| Formula | Space group | Theory | Near-Fermi-level density of states (DOS, window half-width ≈ 0.2 eV) [states/eV per atom] |
|---|---|---|---|
| intermetallic Ti₂PdNiGa₄ | Amm2 | WC | 0.659 |